Computed values

hexagonal close-packed Ni by DFT-PBEsol -> mass per unit volume 9.367 g/cm3, mean nearest-neighbor separation 2.446 Å, lattice parameter along the a axis 2.446 Å, c lattice constant 4.016 Å, mean distance between the nickel site and the 12 closest atoms 2.451 Å [expt.: a = 2.5, c = 4.09 Å (α, hcp); Ni (Fm-3m): density 8.8 g/cm³]
RbK₄AuAs₂ [R3̄m] by hybrid DFT (HSE06) -> mass per unit volume 3.694 g/cm3, mean nearest-neighbor separation 3.103 Å, lattice parameter along the a axis 5.761 Å, c lattice constant 27.62 Å, mean distance between the gold site and the 2 closest atoms 2.494 Å